DFT results

| compound | space group | system | expt. | functional | calculated energy gap [eV] |
|---|---|---|---|---|---|
| tetragonal Cu1 In3 N2 S2 | P-4m2, tetragonal | - | - | HISS | 0.5 |
| orthorhombic Na2 Pd1 S2 | Cmc2$_1$, orthorhombic | - | - | HSEsol | 2.0 |
| monoclinic Ge1 O3 Ti1 | P2$_1$/m, monoclinic | - | - | HSE03 | 3.2 |
| orthorhombic Ga1 N5 Sc2 Y2 | Immm, orthorhombic | constrained to the Y$_2$Sc$_2$InN$_5$ lattice | - | hybrid DFT (HSE06) | 1.6 |
| tetragonal Co1 Ga1 Mg1 | I4mm, tetragonal | - | - | DFT (LDA) | 0.0 |
| alpha-cristobalite SiO$_2$ | - | - | SiO2 (amorphous): band gap 8.8 eV (photoconductivity threshold taken as the gap) | AM05 | 5.7 |
| Ti2CSi | Imm2 | - | - | hybrid DFT (HSE06) | 0.0 |
| Ga2SiTe | I-42d | - | - | DFT (LDA) | 0.7 |
| Ba2ZnO2I2 | C2/m | - | - | DD-PBE0 | 5.2 |
| hexagonal At2 Pb1 | P6$_3$mc, hexagonal | uniaxial strain ∥ [11-20]: +2.4% | - | r2SCAN+SOC | 0.7 |
| CaBeSi | F-43m | - | - | HSE12s | 1.0 |
| orthorhombic Mg2 S1 Te3 Zn2 | Pmm2, orthorhombic | uniaxial strain ∥ [100]: +2% | - | HSEsol | 2.0 |
| cubic Au1 Ba2 Bi1 | Fm-3m, cubic | constrained to the Ba$_2$AuSb lattice | - | DFT-PBEsol | 0.4 |
| monoclinic WO$_3$ | P2$_1$/c, monoclinic | +3% [010] uniaxial strain, lateral dimensions fixed | unstrained WO3 (P21/c): band gap 2.8 eV (approximate) | r2SCAN0+SOC | 3.8 |
| trigonal Ba1 S3 Sr2 | P-3m1, trigonal | - | - | hybrid DFT (HSE06) | 3.3 |
| Sr2LuPO6 | Fm-3m | - | - | MS0 | 5.6 |